Calculated properties

## Rb₂K₂Sr₃CaSb₄ (Fmm2)
LDA results
remark: doubtful: it includes the strain energy of another functional's geometry
excess enthalpy over a mechanical mixture of P4mm RbKCa₂Sb₂ and P4mm RbKSr₂Sb₂: 2.819 meV atom⁻¹